First-principles data

- silver (100) coated in sequence with ZnO, NiO and MgO at −1.2% strain: VASP (PBE+U) φ 3.32 eV, energy of ordering 59.4 meV, ideal work of adhesion 0.314 J/m^2
- Mg2Cu in Fddd, (001) facet: learned potential, on a structure that it relaxed and DFT didn't E_ads(H) (MLIP relaxation and energy) -0.23 eV, CH3 adsorption energy from relaxation with a machine-learned potential 0.47 eV, MLP-predicted E_ad of H minus that of CH3 on the MLP-relaxed structure -0.70 eV